rev-vdW-DF2 predicts that Al(CH3)2Cl2* + Rh(PF3)2* -> Rh(CH3)(PF3)2* + Al(CH3)Cl2* on Al/Rh-terminated RhAl (110) (remark: this method puts whole depositions too far uphill) has a Δ_rE for separately adsorbed species of 0.08 eV. RPBE//rev-vdW-DF2 predicts that the reaction H2* + I* → HI* + H* on Cu(111) (remark: not checked against measurements) has a Δ_rE for separately adsorbed species of 1.25 eV. HSE06-D3(BJ)//r²SCAN+rVV10 predicts that the reaction NH3(g) → NH2* + H* (dissociative adsorption; NH2 goes to the Al atom and H to the N atom) at two bonded surface atoms (bare Al and bare N) on clean (10-10) surface of GaN (surface cell area 1.32 nm²) (remark: not checked against measurements; a state may be no true minimum) has an energy of reaction, from isolated reactants to product of -2.35 eV. HSE06-D3(BJ)//r²SCAN+rVV10 predicts that the reaction Ru(cymene)(chd) → Ru(cymene)* + chd (with one of the surface's OH pulled off it and onto the Ru in the product's settled form; Ru(cymene)(chd) = (1,3-cyclohexadiene)(p-cymene)ruthenium) on Cu2O(100) with bridging OH at an areal density of 5.6/nm², standing in for copper's native oxide (1.43 nm² surface unit cell) (remark: not checked against measurements) has a reaction energy to the adsorbed products, relative to the separated reactants of 0.28 eV and a ΔE_r for non-interacting reactants going to non-interacting products, with the surface annealed of 1.07 eV.